## U$_{4}$Ni$_{11}$Ga$_{20}$ (#12)
r²SCAN results
d$_{NN}$(Ni–Ga): 2.39 angstrom
d$_{NN}$(U–Ga): 2.91 angstrom

## AgZn$_{3}$Ga$_{4}$ (#12)
r²SCAN results
d$_{NN}$(Zn–Ga): 2.65 angstrom
d$_{NN}$(Ag–Zn): 2.69 angstrom

## C$_{15}$H$_{13}$ClNO$_{2}$PSe (#2)
r2SCAN+rVV10 results
d$_{NN}$(C–H): 1.08 angstrom
d$_{NN}$(C–O): 1.22 angstrom
C–C nearest-neighbor distance: 1.38 angstrom
d$_{NN}$(C–N): 1.39 angstrom
d$_{NN}$(P–O): 1.62 angstrom
d$_{NN}$(C–Cl): 1.80 angstrom

## Sc5Ni2Ag (I4/mcm)
r²SCAN results
Ni–Ni nearest-neighbor distance: 2.65 angstrom
d$_{NN}$(Sc–Ni): 2.66 angstrom
d$_{NN}$(Sc–Ag): 2.99 angstrom

## KTlRuF$_{6}$ (#119)
r²SCAN results
d$_{NN}$(Ru–F): 1.88 angstrom
d$_{NN}$(K–F): 2.96 angstrom
d$_{NN}$(Tl–F): 2.96 angstrom

## Co$_{3}$Ni (#44)
r²SCAN results
Co–Co nearest-neighbor distance: 2.45 angstrom
Ni–Ni nearest-neighbor distance: 2.45 angstrom

## Co$_{2}$CrS$_{4}$ (#74)
r²SCAN results
d$_{NN}$(Co–S): 2.25 angstrom
d$_{NN}$(Cr–S): 2.37 angstrom

## Co$_{2}$Pd$_{2}$O$_{7}$ (#227)
r2SCAN+U results
d$_{NN}$(Pd–O): 1.96 angstrom
d$_{NN}$(Co–O): 2.08 angstrom

## CrPd$_{8}$ (#139)
r²SCAN results
Pd–Pd nearest-neighbor distance: 2.72 angstrom
d$_{NN}$(Cr–Pd): 2.73 angstrom

## Li2PbBiCl8 (P2/m)
r2SCAN+rVV10 results
d$_{NN}$(Li–Cl): 2.51 angstrom
d$_{NN}$(Bi–Cl): 2.66 angstrom
d$_{NN}$(Pb–Cl): 2.68 angstrom

## C$_{10}$H$_{18}$FNO$_{3}$ (#4)
r2SCAN+rVV10 results
d$_{NN}$(H–O): 0.98 angstrom
d$_{NN}$(C–H): 1.09 angstrom
d$_{NN}$(C–O): 1.23 angstrom
d$_{NN}$(C–N): 1.35 angstrom
d$_{NN}$(C–F): 1.41 angstrom

## Y$_{8}$Al$_{3}$Ge$_{9}$ (#12)
r²SCAN results
Ge–Ge nearest-neighbor distance: 2.58 angstrom
d$_{NN}$(Al–Ge): 2.65 angstrom
d$_{NN}$(Y–Ge): 2.99 angstrom

## V$_{14}$CrIr (#65)
r²SCAN results
d$_{NN}$(V–Cr): 2.55 angstrom
V–V nearest-neighbor distance: 2.55 angstrom
d$_{NN}$(V–Ir): 2.58 angstrom

## Hf$_{4}$MoAu$_{3}$ (#123)
r²SCAN results
d$_{NN}$(Hf–Mo): 2.83 angstrom
d$_{NN}$(Hf–Au): 2.95 angstrom

## SrCeBr$_{6}$ (#15)
r2SCAN+rVV10 results
d$_{NN}$(Ce–Br): 2.78 angstrom
d$_{NN}$(Sr–Br): 3.03 angstrom

## YbBr$_{2}$ (#60)
r2SCAN+rVV10 results
d$_{NN}$(Yb–Br): 2.87 angstrom